Calculated properties

[r2SCAN with HSE06 band edges] AsBaFZn [P4/nmm], Li incorporated on the Zn sublattice, under the most favorable growth conditions for the defect: energy of defect formation with the Fermi level at the gap centre = -0.09 eV
[r2SCAN+SOC] AuCa2CoN [P4/mmm]: MAE per unit volume = -0.98 MJ/m³, anisotropy energy E_ani = -0.55 meV per magnetic atom
[r2SCAN with HSE06 band edges] Ba2HfO4 [I4/mmm], Mn incorporated on the Hf sublattice, under the most favorable growth conditions for the defect (remark: further charges may be stable): defect formation energy of the 0 charge state for EF at the valence band edge = 0.36 eV
[HSE06] Au3Cs8I4 [C2/m]: calculated band gap = 0.44 eV
[r2SCAN] CoAuAl2 [P4/mmm], 197Au Mössbauer spectrum: QS(Au) = -1.29 mm/s, EFG Vzz (Au) = -12.2 ×10²¹ V/m², EFG asymmetry parameter η at the Au site = 0.01
[r2SCAN with HSE06 band edges] Al2La4O9 [P2_1/c], Co incorporated on the Al sublattice, at (0.15, 0.19, 0.62), Wyckoff 4e, for the growth condition that minimizes the defect's E_f: energy of defect formation with the Fermi level at the gap centre = 0.23 eV
[r2SCAN with HSE06 band edges] epsilon-silver vanadium oxide [C2/m], Mo incorporated on the vanadium sublattice, 4i site, fractional coordinates 0.15, 0, 0.15, in equilibrium with the competing phases the host would decompose into (remark: further charges may be stable): defect formation energy of the +1 charge state for EF at the valence band edge = -1.60 eV, defect formation energy of the 0 charge state for EF at the valence band edge = 0.27 eV
[r2SCAN] O5OsRb3 [Cmcm], 189Os Mössbauer spectrum: quadrupole coupling eQV_zz at the Os site = -38.23 mm/s, EFG Vzz (Os) = -53.7 ×10²¹ V/m², EFG asymmetry parameter η at the Os site = 0.58
[r2SCAN with HSE06 band edges] NdO6Sr2Ta [P2_1/c], Nd vacancy: ZPL of the conduction-band-to-defect transition (initial charge state -2) = 3.87 eV, structural relaxation energy after a defect of charge -2 captures an electron = 1.36 eV, mean phonon energy ħω for electron capture at q = -2 = 47 meV, Huang–Rhys factor (lower bound) for electron capture in the -2 charge state = 29.2, classical nonradiative multiphonon (NMP) barrier for electron capture in charge state -2 = 1.15 eV, luminescence band maximum for radiative capture of an electron by the defect with charge -2 = 2.51 eV
[r2SCAN+SOC] ordered GeTe0.8Se0.2 [C2/m], valence-band holes (remark: The undoped crystal's own electrons and holes change the coefficient by 10 μV/K or more up to 10¹⁸ per cm³ at 300 K, up to 10¹⁹ at 600 K and up to 10²⁰ at 900 K, and the second set's often at heavier doping and lower temperature too. Those values hang on the gap, and on giving electrons and holes the same relaxation time. r2SCAN usually makes a gap too narrow. HSE06 gives these bands a gap of 0.27 eV): Seebeck coefficient S at T = 600 K and doping concentration 1e+20 cm⁻³ = 157 μV K⁻¹
[r2SCAN+rVV10] Cl6HgKPa [P-31c]: EFG Vzz (Hg) = 1.82 ×10²¹ V/m², EFG asymmetry parameter η at the Hg site = 0.00
[r2SCAN] CuF6Rh [R-3], at 300 kelvin: cutoff frequency for 50% of the phonon heat transport = 76 cm⁻¹, cutoff frequency for 90% of the phonon heat transport = 164 cm⁻¹